H-adatom-decorated Ni_W in isolated 1L 2H-WSe₂ by hybrid DFT (HSE06) (remark: such values missed their lab check) -> transition level ε(-1/-2) measured from the VBM 2.30 eV, transition level ε(-1/-2) measured down from the CBM -0.23 eV, (-1/-2) transition level referenced to vacuum -3.17 eV
cubic ZnSe, point defect Pb(Zn), total magnetic moment 1 μB for q = +1 and 0 μB for q = 0 by DFT (r2SCAN) (remark: this method missed its lab check) -> transition level ε(+1/0) measured from the VBM 0.56 eV, transition level ε(+1/0) measured down from the CBM 1.31 eV